We ran r2SCAN with semicore states on a Ga atom (bonded to 4 O at 1.79 to 1.92 Å) in underdense amorphous InGaZnO4 of density 5.53 g/cm³ (no defects, quench #8) (remark: such values missed their lab check; a learned potential made the glass) and found that its ⁷¹Ga NMR quadrupolar coupling parameter C_Q is 28.9 MHz.